formula & symmetry & theory & calculated VBM–CBM gap [eV] \\
\hline
rhombohedral SrAgCu$_{2}$ & No. 166 & WC & 0.00 \\
tetragonal Ti$_{2}$Al & No. 140 & DFT-r2SCAN & 0.00 \\